First-principles data

Formula; Space group; Theory; Remark; Formation energy [eV per atom]
Cd4Se3S; P-43m; SevenNet-l3i5 (machine-learned potential); -; -0.6
In2GaN2As; Imm2; r²SCAN; doubtful: it includes the strain energy of another functional's geometry; -0.1